Simulation summary

According to r2SCAN+rVV10, orthorhombic CuC5O2N2H3Br in Pmc21, orthorhombic has a mean Bader effective charge QB of Cu of 1.09 e, a mean Bader effective charge QB of C of 0.84 e, a mean Bader effective charge QB of O of -1.20 e, a mean Bader effective charge QB of N of -1.31 e, a mean Bader effective charge QB of H of 0.11 e and a mean Bader effective charge QB of Br of -0.57 e.